DFT results

* CsCl-type PrMg: r²SCAN formation energy -0.13 eV/atom [measured: formation enthalpy -34.3 kJ/mol]
* NaTaBr₆ (R3̄): r2SCAN+rVV10 distance to the next valence band 0.01 eV